{"formula": "calcium-doped ZrO2 in the polar Pca2_1 phase, Ca on 3.12% of cation sites with compensating V_O on 1.56% of O sites", "case": "clamped to the polar phase's (001) plane at -1% biaxial strain, in its own lowest orientation, one quasi-random Zr31CaO63 cell", "xc": "r²SCAN", "remark": "not checked against measurements", "shortest pseudocubic lattice parameter [angstrom]": 5.025, "middle pseudocubic lattice parameter [angstrom]": 5.149, "max(a_pc, b_pc, c_pc) [angstrom]": 5.235}